Computed values

With DFT-r2SCAN, we obtain for Sc8Si3Te4Se (R-3m) a field gradient Vzz (Si) of 0.28 ×10²¹ V/m², a field gradient's asymmetry (Si) of 0.49, a field gradient Vzz (Se) of -0.92 ×10²¹ V/m² and a field gradient's asymmetry (Se) of 0.00.
With DFT-r2SCAN, we obtain for ZnTa2(P2O7)3 (P21/c) a field gradient Vzz (Zn) of 2.43 ×10²¹ V/m², a field gradient's asymmetry (Zn) of 0.53, a quadrupole coupling size (Zn) of 7.17 MHz, a highest NQR line (Zn) of 2.05 MHz, a field gradient Vzz (Ta) of -5.19 ×10²¹ V/m² and a field gradient's asymmetry (Ta) of 0.77.
With r2SCAN+U, we obtain for HgNiO₂ (R3̄m, no. 166) a field gradient Vzz (Ni) of 0.83 ×10²¹ V/m², a field gradient's asymmetry (Ni) of 0.03, a quadrupole coupling size (Ni) of 3.26 MHz, a highest NQR line (Ni) of 1.63 MHz, a field gradient Vzz (O) of 12.2 ×10²¹ V/m² and a field gradient's asymmetry (O) of 0.02.
Calculations on Ca₂Hf₃O₈ (C2/m, no. 12) with DFT-r2SCAN yield a field gradient Vzz (Ca) of -1.44 ×10²¹ V/m², a field gradient's asymmetry (Ca) of 0.51, a quadrupole coupling size (Ca) of 1.42 MHz and a highest NQR line (Ca) of 0.296 MHz.
Calculations on BaIrAl2 (Cmcm) with DFT-r2SCAN yield a field gradient Vzz (Ba) of -17.3 ×10²¹ V/m², a field gradient's asymmetry (Ba) of 0.62, a quadrupole coupling size (Ba) of 98.5 MHz, a highest NQR line (Ba) of 52.3 MHz, a field gradient Vzz (Al) of 4.05 ×10²¹ V/m² and a field gradient's asymmetry (Al) of 0.03.
Calculations on Ra2H2Po (I4/mmm) with r2SCAN+rVV10 yield a field gradient Vzz (Po) of 13.5 ×10²¹ V/m² and a field gradient's asymmetry (Po) of 0.00.
With DFT-r2SCAN, we obtain for Ba₂CaAmO₆ (P2₁/c, no. 14) a field gradient Vzz (Ba) of -6.25 ×10²¹ V/m², a field gradient's asymmetry (Ba) of 0.06, a quadrupole coupling size (Ba) of 35.7 MHz, a highest NQR line (Ba) of 17.8 MHz, a field gradient Vzz (Ca) of 0.73 ×10²¹ V/m² and a field gradient's asymmetry (Ca) of 0.93.
Calculations on LaRu₂In₂B (P4/mmm, no. 123) with DFT-r2SCAN yield a field gradient Vzz (La) of -9.82 ×10²¹ V/m², a field gradient's asymmetry (La) of 0.00, a quadrupole coupling size (La) of 48.9 MHz, a highest NQR line (La) of 10.5 MHz, a field gradient Vzz (Ru) of -6.74 ×10²¹ V/m² and a field gradient's asymmetry (Ru) of 0.38.
Calculations on Pb(HF₂)₂ (Fddd, no. 70) with DFT-r2SCAN yield a field gradient Vzz (Pb) of 2.95 ×10²¹ V/m², a field gradient's asymmetry (Pb) of 0.88, a field gradient Vzz (H) of 0.89 ×10²¹ V/m², a field gradient's asymmetry (H) of 0.00, a quadrupole coupling size (H) of 0.061 MHz and a highest NQR line (H) of 0.046 MHz.
With DFT-r2SCAN, we obtain for ZnRh2O4 (Fd-3m) a field gradient Vzz (Zn) of 0.00 ×10²¹ V/m², a field gradient Vzz (Rh) of -2.41 ×10²¹ V/m², a field gradient's asymmetry (Rh) of 0.00, a field gradient Vzz (O) of 0.85 ×10²¹ V/m², a field gradient's asymmetry (O) of 0.00 and a quadrupole coupling size (O) of 0.527 MHz.
Calculations on CaSc₂Te₄ (Cmcm, no. 63) with r2SCAN+rVV10 yield a field gradient Vzz (Ca) of 2.34 ×10²¹ V/m², a field gradient's asymmetry (Ca) of 0.37, a quadrupole coupling size (Ca) of 2.31 MHz, a highest NQR line (Ca) of 0.488 MHz, a field gradient Vzz (Sc) of -1.73 ×10²¹ V/m² and a field gradient's asymmetry (Sc) of 0.16.
Calculations on NbRhAuZn (P4mm) with DFT-r2SCAN yield a field gradient Vzz (Zn) of 0.67 ×10²¹ V/m², a field gradient's asymmetry (Zn) of 0.00, a quadrupole coupling size (Zn) of 1.98 MHz and a highest NQR line (Zn) of 0.595 MHz.